{"compound": "rhombohedral Sn3Ge6Si5", "space_group": "R3m", "method": "LDA", "remark": "doubtful: it includes the strain energy of another functional's geometry", "formation energy per atom [eV/atom]": 0.08}
{"compound": "CsCl-type ZrCu", "method": "PBEsol", "cell length a [Å]": 3.227, "mass per unit volume [g/cm3]": 7.650, "mean nearest-neighbour distance [Å]": 2.794, "experimental value": "a = 3.262 Å (CsCl type); ZrCu (amorphous): density = 7.3 g/cm³ (metallic glass)"}
{"compound": "orthorhombic hafnium(IV) oxide", "space_group": "Pbcn", "system": "uniaxial strain ε = +1.5% along [001]", "method": "GW (G₀W₀@r2SCAN)", "calculated band-gap energy [eV]": 6.68, "experimental value": "unstrained HfO2 (monoclinic, P21/c): band gap = 5.7 eV"}
{"compound": "cubic Fe7CaO12", "space_group": "Im-3", "method": "optPBE-vdW", "remark": "not the ground state", "cell volume per atom [Å^3/atom]": 9.4}
{"compound": "bcc argon", "space_group": "Im-3m", "method": "LDA", "energy relative to hcp [meV per atom]": 7.28}
{"compound": "monoclinic Ba4SbBr5", "space_group": "C2/m", "method": "DD-RSH-CAM+SOC", "calculated lowest direct band-gap energy E_dir [eV]": 3.061}
{"compound": "orthorhombic Rh2UGe2", "space_group": "Fmmm", "method": "HSE06", "average DOS within approximately ±0.4 eV of the Fermi level [states/eV per atom]": 0.436, "largest local magnetic moment (spin contribution) [Bohr magnetons]": 2.625}
{"compound": "rhombohedral AlGa3Zn2O8", "space_group": "R-3m", "system": "applied [1-100]–[0001] shear of +5.4%", "method": "PBEsol", "electron effective mass [mₑ]": 0.26}
{"compound": "tetragonal ZnLiCsTe2", "space_group": "I-4m2", "method": "r2SCAN", "K_0 [GPa]": 22}
{"compound": "tetragonal Sn4Co", "space_group": "P4/nbm", "system": "(001)-plane biaxial strain: -0.5%", "method": "PBEsol", "remark": "doubtful", "average DOS within approximately ±0.2 eV of the Fermi level [states/eV per atom]": 0.405}
{"compound": "hexagonal PdPt2La3Mg3", "space_group": "P-62m", "system": "(0001)-plane biaxial strain: -1%", "method": "PBEsol", "cell volume per atom [Å^3/atom]": 22.7}
{"compound": "V4MnRu", "space_group": "P4/mmm", "system": "+4.5% shear strain between [100] and [001]", "method": "BLYP", "average DOS within approximately ±0.2 eV of the Fermi level [states/eV per atom]": 0.666}
{"compound": "tetragonal Au3ZrSr2Sb4", "space_group": "P-4m2", "system": "in the Sr2ZrPd3Sb4 lattice", "method": "MACE-MPA-0 (machine-learned potential)", "isotropic shear modulus μ (Hill approximation) [GPa]": 17.90, "Hill-averaged Young's modulus [GPa]": 50.46, "elastic stiffness constant C11 [GPa]": 102.2, "elastic stiffness constant C12 [GPa]": 78.40, "elastic stiffness constant C13 [GPa]": 88.61, "elastic stiffness constant C33 [GPa]": 138.5}
{"compound": "tetragonal CuPtCo2", "space_group": "P4mm", "system": "in the Co2NiCu lattice", "method": "HISS", "calculated band-gap energy [eV]": 0.00}
{"compound": "monoclinic C24H16N2", "space_group": "P2_1/c", "method": "LDA", "remark": "doubtful: it includes the strain energy of another functional's geometry", "formation energy per atom [eV/atom]": 0.00}
{"compound": "FeCo2Sn", "space_group": "P4/mmm", "method": "rMS-RPBEl", "average DOS within approximately ±0.2 eV of the Fermi level [states/eV per atom]": 0.399, "mean Fermi velocity ⟨v_F⟩ [10⁵ m/s]": 4.667, "spin polarisation near the Fermi level [%]": -8.33, "largest local magnetic moment (spin contribution) [Bohr magnetons]": 2.959}